{"formula": "InAlCl4", "sg": "P21/c", "case": "(10-2) surface", "xc": "r2SCAN", "surface energy [J/m2]": 0.06}